Computed values

r2SCAN+rVV10 gives AgGe3Te4 (Pm, No. 6) (remark: metallic, and in good metals electrons carry most of the heat) a B/G of 2.59, a longitudinal speed of sound of 3.21 km/s, a transverse sound velocity of 1.62 km/s, a Debye sound velocity v_D of 1.82 km/s, a T_D of 183 K and a κ_min of 0.41 W m⁻¹ K⁻¹.